Simulation summary

Formula & Space group & Case & Functional & net Bader charge of helium [e] & Helium atomic volume V from Bader partitioning [Å^3] \\
\hline
orthorhombic TiSi$_{2}$ & Cmcm & He interstitial (He$_\text{i}$), most stable site, He next to 5 Si & r²SCAN & -0.20 & 3.8 \\